## KIO2F2 [Pca21]
r2SCAN results
B_0: 23 GPa

## RhCa2Ba2 [C2/m, monoclinic]
r2SCAN+rVV10 results
B_0: 14 GPa

## GaCu2Y3 [P-3m1, trigonal]
r2SCAN results
B_0: 73 GPa

## RuMn4W [F-43m, cubic]
r2SCAN results
B_0: 182 GPa

## Al2Sr3Si4 [C2/m, monoclinic]
r2SCAN results
B_0: 58 GPa

## hcp terbium [P6_3/mmc, hexagonal]
r2SCAN results
B_0: 41 GPa
measured: bulk modulus 39 GPa (293 K, adiabatic)

## V5Se4 [C2/m, monoclinic]
r2SCAN results
B_0: 61 GPa

## BiIn2Au8 [P-1, triclinic]
r2SCAN results
B_0: 83 GPa

## AlZnY [Pnma, orthorhombic]
r2SCAN results
B_0: 76 GPa

## PdRh3Ge2 [Pmc2_1, orthorhombic]
r2SCAN results
B_0: 198 GPa

## Cu4(NH3)(CN2)2 [P6_3mc, hexagonal]
r2SCAN results
B_0: 45 GPa

## Ga3MnMg2 [Cmcm, orthorhombic]
r2SCAN results
B_0: 63 GPa

## Ag3Mg4Ge [R-3m, rhombohedral]
r2SCAN results
B_0: 67 GPa

## Sr2YCu2FeO7 [Ima2]
r2SCAN+U results
B_0: 126 GPa

## GaCuMg [Imma, orthorhombic]
r2SCAN results
B_0: 89 GPa

## Sr3Nb4O12 [Im-3]
r2SCAN results
B_0: 185 GPa